[HSE06@PBE] alpha-beryllium oxide, -1.6% axial strain in the [0001] direction: theoretical minimum direct band gap = 9.550 eV; vs expt.: unstrained BeO (P63mc): band gap = 10.4 eV
[MACE-MPA-0 (machine-learned potential)] lonsdaleite silicon, +4.5% biaxial strain in (0001), no Poisson relaxation: softest optical mode frequency at q = 0 (negative if unstable) = 158.7 cm-1
[rigid-ion Morse (force field)] tin dioxide (SnO2) in P6222: energy relative to the Fd-3m phase = -5.17 meV/atom
[MACE-MPA-0 (machine-learned potential)] Zr2HF in P-4m2 (remark: doubtful: it relaxed to a cell whose proportions differ from the given one's by over 8%): Hill shear modulus = 26.23 GPa, polycrystalline Young's modulus (Hill) = 73.44 GPa, elastic stiffness constant C11 = 159.5 GPa, elastic stiffness constant C12 = 83.25 GPa, elastic stiffness constant C13 = 120.0 GPa, elastic stiffness constant C33 = 146.1 GPa
[PBE+U] strontium hafnium manganese oxide Sr2HfMnO6 in Fm-3m: maximum site-projected spin moment = 3.010 Bohr magnetons
[DFT-r2SCAN] C15 Pt2Na, at 2.5 GPa: density of states N(E) averaged over approximately EF ± 0.2 eV = 0.355 states/eV per atom
[MACE-MPA-0 (machine-learned potential)] SnSi6C7 in R3m, under biaxial strain of +1% in the (11-20) plane: elastic strain energy = 3.218 meV/atom, average in-plane stress (tensile positive) = 4.497 GPa
[DFT-PBEsol] ordered CdSe0.8Te0.2 in Imm2: lattice constant a = 4.367 angstrom, unit-cell parameter b = 21.83 angstrom, c lattice constant = 6.157 angstrom, mass per unit volume = 5.691 g/cm3, avg. NN distance rNN = 2.651 angstrom
[PET-MAD-S 1.6 (machine-learned potential)] magnesium cadmium sulfide MgCd2S3 in P63mc, under biaxial strain of +2% in the (10-10) plane: average volume per atom = 25 Å³ per atom
[DFT-PBEsol] lithium copper zirconium antimonide LiCuZr4Sb6 in I-42m, -3% uniaxial deformation along [110], cell otherwise fixed (remark: doubtful): elastic strain energy = 8.259 meV/atom
[vdW-DF-cx] strontium yttrium cobalt oxide SrYCoO4 in Cmmm, Amm2 ordered phase, 67% dissimilar pairs (remark: doubtful: it includes the strain energy of another functional's geometry): relative energy E_rel (reference: I4mm ordering) = 17.99 meV/atom
[DFT-PBEsol] Fe3Ni2 intermetallic in Fmmm: ΔEf = 0.0 eV per atom